Calculated properties

Q: What does r²SCAN+rVV10 give for single Si atom on free-standing 1L h-BN with a four-atom vacancy of one B plus its three first neighbours (at the penetration transition state) (remark: bonds of the sheet break open)?
A: The harmonic wavenumber of the guest with the sheet held still (highest mode) is 422 cm-1 and the harmonic wavenumber of the guest with the sheet held still (2nd highest mode) is 255 cm-1.

Q: What does HSE06 on r²SCAN geometries give for an O atom (bonded to 1 In, 1 Ga and 1 Zn; to 2 In, 1 Ga and 1 Zn without the defect; 2.43 Å from the defect) at an O vacancy (charge 0; the missing O was bonded to 2 In and 1 Zn; nearest metals In at 1.9 Å, Zn at 2.3 Å, Zn at 2.6 Å, In at 2.7 Å and Zn at 3.2 Å) in amorphous mixed oxide of indium, gallium and zinc in the atomic proportions 2:1:2 (remark: such values missed their lab check; a learned potential made the glass; it may ionize in a larger cell)?
A: The quadrupole coupling C_Q of ¹⁷O is 4.47 MHz.

Q: What does r²SCAN+rVV10 give for layered hexagonal (held flat) Al0.75Sc0.25N with Mg on 2.08% of the cation sites and Hf on 2.08% of the cation sites (stress-free, one quasi-random Al34Sc12HfMgN48 cell)?
A: The effective coordination number of Hf is 4.9, the mean bond length of Hf is 2.078 Å, the effective coordination number of N is 4.5 and the mean bond length of N is 2.002 Å.

Q: What does DFT (r2SCAN) give for a vacancy of Ga next to interstitial F in wurtzite GaN (P63mc) (net spin 2 μB at charge 0 and 1 μB at charge -1) (remark: the same atoms are lower as another defect; the spin is unsure; from an extrapolated curve; such barriers missed their lab check, and real ones can be far lower)?
A: The classical capture barrier from the configuration-coordinate curves (electron capture at charge 0) is 0.57 eV and the classical capture barrier from the configuration-coordinate curves (hole capture at charge -1) is 0.45 eV.

Q: What does hybrid DFT (HSE06) give for carbon at an interstitial site near the interface of nitrided SiO2 with the polar basal faces of 4H-SiC (1.2 Å into the amorphous SiO2 from interface 1, the Si face, (0001), of 4H-SiC against nitrided SiO2, bonded to 1 C + 1 H at charge +2, bonded to 1 C + 1 H + 2 Si at charge -2) (remark: one site in one model; the defect moves or rebonds away from this site; not converged with the cell's size; this method missed its lab check)?
A: The effective correlation energy U (charge +1) is 0.21 eV.

Task: estimate the DD-PBE0 on HSE06 geometries result for a pair made of a substitutional boron impurity at the carbon site and a substitutional beryllium impurity at the silicon site in 4H-silicon carbide (P6_3mc) (4H phase, S = 1/2 center at the Si h site and C k site, net charge 0 e, local symmetry close to Cs) (remark: this charge is never the stable one; probably depends on the cell's size).
Answer: net spin on all the B atoms 0.13 electrons, net spin on all the Be atoms 0.01 electrons, net spin on all the C atoms 0.77 electrons and net spin on all the Si atoms 0.09 electrons

Task: estimate the DFT (r2SCAN) result for an O atom (bonded to 2 In and 1 Zn; 3.52 Å from the defect) at an O vacancy holding one H (charge -1; as H on metal; the missing O was bonded to 2 In and 2 Zn; nearest metals Zn at 1.8 Å, Zn at 1.9 Å, In at 2.1 Å, In at 2.6 Å and Zn at 3.7 Å) in amorphous mixed oxide of indium, gallium and zinc in the atomic proportions 3:1:1 (remark: such values missed their lab check; a learned potential made the glass; it may ionize in a larger cell; metals trap two of the electrons, and in HSE06 such forms are almost never as stable as charge +1).
Answer: quadrupole coupling C_Q of ¹⁷O 4.56 MHz and field-gradient asymmetry η 0.47

Task: estimate the r²SCAN ΔSCF on r²SCAN+rVV10 geometries result for a W atom (in C2H5Cl3W; bonded to C and 3 Cl, and to O of the surface) of the adsorbed product of the step O-WCl4* + BEt3 → O-WEtCl3* + BEt2Cl (earlier: WCl5 binds at O-H and loses Cl as HCl) on OH-terminated α-cristobalite SiO2(101) bearing 4.9 single Si–OH groups per square nanometer (surface concentration Γ = 0.61 nm⁻²) (remark: its lab check passed, but had no case like this; its calibration, in a metal, may not carry over; the product may have lower forms; about the mean of a spin-split line; less sure for a transition metal in a compound).
Answer: core-level W 4f7/2 binding energy (from the vacuum level of the adsorbate-free surface, calibrated to one measured line) 40.74 eV